{"formula": "amorphous SiO2 with 4.1 OH/nm²", "case": "reaction O-H* + HfCp(OMe)3 → O-Hf(OMe)3* + CpH (HfCp(OMe)3 = (cyclopentadienyl)trimethoxohafnium), 1.45 nm² cell, gas at 10 Pa", "xc": "transition-state theory on HSE06-D3(BJ)//r²SCAN+rVV10", "remark": "r2SCAN+rVV10 missed its lab check on sticking probabilities; one patch of a glass that a learned potential made; the adsorbed and transition states count from slightly different forms of the surface; the reference surface relaxed to a lower form; the slab has a lower form; with estimated vibrations", "log10 of the net rate per site in s⁻¹ at 150 °C, for this reaction in the absence of competing ones": -3.4, "log10 of the net rate per site in s⁻¹ at 250 °C, for this reaction in the absence of competing ones": -3.7, "log10 of the net rate per site in s⁻¹ at 350 °C, for this reaction in the absence of competing ones": -4.0, "log10 of the net rate per site in s⁻¹ at 450 °C, for this reaction in the absence of competing ones": -4.2}